Computed values

transition-state theory on ωB97M-V//r2SCAN+rVV10 predicts that the reaction O-H* + HfCp(NMe2)3 → O-Hf(C5H5)(NMe2)2* + HNMe2 (HfCp(NMe2)3 = (cyclopentadienyl)tris(dimethylamido)hafnium) at a full inhibitor layer of 1-hexyne (bound by BuCCH + OH* → C6H9* + H2O; 5.0 per nm²) on amorphous HfO₂ surface bearing 6.7 OH groups per nm² (1.19 nm² cell, gas at 10 Pa) (remark: not checked against measurements; from a constrained structure, not a true saddle; one patch of a glass that a learned potential made; the final products' energy is unknown; with estimated vibrations) has a log10(r_net / s⁻¹) per site at 150 °C, competing reactions neglected of -87.8, a log10(r_net / s⁻¹) per site at 250 °C, competing reactions neglected of -72.4 and a log10(r_net / s⁻¹) per site at 350 °C, competing reactions neglected of -61.9.
rev-vdW-DF2//r2SCAN+rVV10 predicts that the reaction RuCpEt(CO)2 → Ru(C5H5)(CO)2* + Et* (RuCpEt(CO)2 = dicarbonyl(cyclopentadienyl)(ethyl)ruthenium) at a full inhibitor layer of aniline (bound by aniline → C6H6N* + ½ H2; 4.5 per nm²) on bare TiN(100) slab (1.78 nm² cell) (remark: not checked against measurements; from a constrained structure, not a true saddle; the inhibitors move aside, over an unknown barrier) has a transition-state energy referenced to the reactants at infinite separation of 4.25 eV, an activation energy from the adsorbed state of 4.66 eV and an increase in TS energy caused by the inhibitor, relative to the uninhibited surface, each at its best site of 4.30 eV.
transition-state theory on r2SCAN+rVV10 predicts that the reaction Cl* + Hf(MeCp)2Me(OMe) → OMe* + Hf(MeCp)2MeCl (Hf(MeCp)2Me(OMe) = methoxo(methyl)bis(methylcyclopentadienyl)hafnium) on α-cristobalite SiO₂(101) slab terminated with chlorine at 4.9 atoms/nm² (1.63 nm² cell, gas at 10 Pa) (remark: this method missed its lab check on sticking probabilities; a higher saddle may lie on the way; an unconfirmed saddle; from a constrained structure, not a true saddle) has an Arrhenius activation energy for reaction from the adsorbed state (250 °C) of 0.89 eV, a log10 of the first-order pre-exponential factor for reaction of the adsorbed species in s⁻¹ at 250 °C of 10.2, a common logarithm of the forward reaction rate coefficient (per second, from the adsorbed state) at 250 °C of 1.6, a log10 of the rate constant of the reverse reaction in s⁻¹ at 250 °C of -2.6 and a log10 of the fraction of impinging molecules that react at 250 °C of -11.6.
rev-vdW-DF2//r2SCAN+rVV10 predicts that the reaction Ru(acac)3 → Ru(acac)2* + acac* (Ru(acac)3 = tris(acetylacetonato)ruthenium) at a full inhibitor layer of acetic acid (bound by AcOH → C2H3O2* + ½ H2; 7.6 per nm²) on Ru(0001) (clean surface) (1.57 nm² cell) (remark: not checked against measurements; a surface atom is drawn up, over an unknown barrier; from a constrained structure, not a true saddle) has a transition-state energy referenced to the reactants at infinite separation of 5.37 eV, an activation energy from the adsorbed state of 5.93 eV and an increase in TS energy caused by the inhibitor, relative to the uninhibited surface, each at its best site of 8.49 eV.
transition-state theory on rev-vdW-DF2//r2SCAN+rVV10 gives the reaction C5H14NSi* → CH2* + C4H12NSi* at a full inhibitor layer of (dimethylamino)trimethylsilane (bound by SiMe3(NMe2) → SiC5H14N* + ½ H2; 1.9 per nm²) on Cu(110) (clean surface) (1.08 nm² cell) (remark: r2SCAN+rVV10 missed its lab check on layers' densities and losses; the saddle may be that of another motion; with estimated vibrations) a kB T² d ln k_fwd/dT at 250 °C of 1.33 eV, a log10 of the first-order rate constant of the forward reaction in s⁻¹ at 250 °C of 0.7 and a log10 of the forward rate per site in s⁻¹ at 250 °C, ignoring the reverse reaction of 0.7.
transition-state theory on rev-vdW-DF2//r2SCAN+rVV10 gives the reaction MoOF4 → MoF4* + O* at a full inhibitor layer of butanethiol (bound by BuSH → C4H9S* + ½ H2; 6.1 per nm²), less one molecule per cell, on bare W(110) (1.48 nm² cell, gas at 10 Pa) (remark: not checked against measurements; from a constrained structure, not a true saddle; the adsorbed precursor is ionized, so this holds only at about one per cell; the rate leaves out the wait in a deeper state, so may be far too fast; the reference layer relaxed to a lower form; the top may be a constrained point on the way into the layer; with estimated vibrations) an Arrhenius activation energy for reaction from the adsorbed state (400 °C) of 0.30 eV and a common logarithm of the forward reaction rate coefficient (per second, from the adsorbed state) at 400 °C of 9.9.